crystal & space group & theory & result \\
\hline
NaLiBa3Ca5B6N12(112) surface & Cm, #8 & r²SCAN & surface formation energy 1.09 J/m^2 \\
CuAl2VN4 & I-4, #82 & r²SCAN & ΔEf -1.03 eV atom⁻¹ \\